Calculated properties

orthorhombic W$_4$Ta$_4$SiCN$_4$ (space group C222) (with the lattice vectors of Ta$_4$Nb$_4$SiCN$_4$) was studied in r²SCAN, where its N(E) within ~0.4 eV of E$_F$ equals 0.439 states/eV per atom.
Within PBE+D3(BJ), hexagonal Sn$_3$NbSe$_8$ (space group P$\bar{6}$m2) is found to have a N(E) within ~0.4 eV of E$_F$ of 0.502 states/eV per atom.
Within LDA, BaCo2AsPO8 (space group R3) (-3% biaxial strain in the (0001) plane, other dimensions held) (remark: doubtful) is found to have a N(E) within ~0.4 eV of E$_F$ of 0.300 states/eV per atom and a spin polarisation near the Fermi level of -98.39 %.
CaCo2Zn9 (space group P6/mmm) (-3.6% biaxial strain in the (0001) plane) was studied in PBEsol (remark: doubtful: the average over energy may be far from the value at the Fermi level itself, and can even change the other way), where its N(E) within ~0.4 eV of E$_F$ equals 0.542 states/eV per atom.
Within revPBE, orthorhombic In$_3$Ag$_5$Sb$_4$ (space group Pmm2) (under biaxial strain of +1.6% in the (001) plane, other dimensions fixed) is found to have a N(E) within ~0.4 eV of E$_F$ of 0.376 states/eV per atom.
Within AM05, trigonal RhRu$_5$ (space group P$\bar{3}$m1) (under biaxial strain of +2.4% in the (0001) plane, other dimensions fixed) is found to have a N(E) within ~0.4 eV of E$_F$ of 0.953 states/eV per atom, a strain energy of 37.49 meV atom⁻¹ and an avg. in-plane stress (+ = tension) of 16.92 GPa.
Within AM05, hexagonal Ni$_4$SeTe$_3$ (space group P$\bar{6}$m2) (remark: doubtful: the average over energy may be far from the value at the Fermi level itself, and can even change the other way) is found to have a N(E) within ~0.4 eV of E$_F$ of 0.681 states/eV per atom.
ZrPtSi2 (space group Pmma) (on the lattice of TiPtSi2) was studied in LDA, where its N(E) within ~0.4 eV of E$_F$ equals 0.431 states/eV per atom.
Within LDA, orthorhombic Si$_7$C$_3$Ge$_4$ (space group Imm2) (at 10 GPa) is found to have a N(E) within ~0.4 eV of E$_F$ of 0.119 states/eV per atom.
Within SCAN, orthorhombic TaTiSi (space group Pnma) is found to have a N(E) within ~0.4 eV of E$_F$ of 0.534 states/eV per atom.
Ti3Nb2Al3 (space group P63/mcm) was studied in vdW-DF-C09, where its N(E) within ~0.4 eV of E$_F$ equals 0.867 states/eV per atom.
Within LDA, trigonal AlB$_2$As$_3$ (space group P3m1) ((0001) in-plane biaxial strain of +0.8%) is found to have a N(E) within ~0.4 eV of E$_F$ of 0.207 states/eV per atom, a strain energy of 1.988 meV atom⁻¹ and an avg. in-plane stress (+ = tension) of 2.369 GPa.
Within PBEsol, Hf4Co7Ge6 (space group Im-3m) (+2.4% biaxial strain in the (110) plane, other dimensions held) (remark: doubtful: the average over energy may be far from the value at the Fermi level itself, and can even change the other way) is found to have a N(E) within ~0.4 eV of E$_F$ of 0.489 states/eV per atom.
monoclinic Pb$_3$Si$_4$C$_5$Ge$_2$ (space group Cm) (with the lattice vectors of Sn$_3$Si$_4$C$_5$Ge$_2$) was studied in PBE, where its N(E) within ~0.4 eV of E$_F$ equals 0.259 states/eV per atom.
MgFe3Se4 (space group P-4m2) (no spin) was studied in LDA, where its N(E) within ~0.4 eV of E$_F$ equals 1.069 states/eV per atom.
Within PBEsol, monoclinic MoW$_3$Si$_8$ (space group C2/m) (under uniaxial strain of -1.5% in the [100] direction) is found to have a N(E) within ~0.4 eV of E$_F$ of 0.123 states/eV per atom, a strain energy of 4.352 meV atom⁻¹ and a stress along the uniaxial loading direction (positive for tension) of -6.939 GPa.
Within PBEsol, Ti4Hf2C5 (space group R-3m) is found to have a N(E) within ~0.4 eV of E$_F$ of 0.467 states/eV per atom.
orthorhombic tungsten hemicarbide was studied in PBE, where its N(E) within ~0.4 eV of E$_F$ equals 0.486 states/eV per atom.
orthorhombic Al$_8$Co$_3$Ru$_5$ (space group Pmmm) (shear strain of +3.38% between the [010] and [001] directions) was studied in optB88-vdW, where its N(E) within ~0.4 eV of E$_F$ equals 0.592 states/eV per atom.
trigonal SnVHf$_2$Se$_8$ (space group P$\bar{3}$m1) (shear strain of +4.5% between the [11$\bar{2}$0] and [1$\bar{1}$00] directions) was studied in PBE, where its N(E) within ~0.4 eV of E$_F$ equals 0.315 states/eV per atom, its spin polarisation near the Fermi level equals 56.83 % and its maximum site-projected spin moment equals 1.330 μ_B.
Hf4AlN3 (space group P63/mmc) was studied in rVV10, where its N(E) within ~0.4 eV of E$_F$ equals 0.225 states/eV per atom.
monoclinic Mo$_2$HfN$_3$ (space group C2/m) ((010) in-plane biaxial strain of +2.4%) was studied in PBE, where its N(E) within ~0.4 eV of E$_F$ equals 0.374 states/eV per atom.
thiospinel nickel cobalt sulphide (under biaxial strain of +1.5% in the (001) plane, other dimensions fixed) was studied in PBE, where its N(E) within ~0.4 eV of E$_F$ equals 0.574 states/eV per atom.
trigonal ZnCoO$_2$ (space group P3m1) (P3m1 chemical order, 33% hetero-pairs) was studied in PBEsol (remark: doubtful), where its N(E) within ~0.4 eV of E$_F$ equals 0.546 states/eV per atom and its spin polarisation near the Fermi level equals -78.68 %.